Calculations on orthorhombic Ac3C4 (Cmmm, no. 65) with DFT (r2SCAN) yield a bulk elastic modulus of 77 GPa.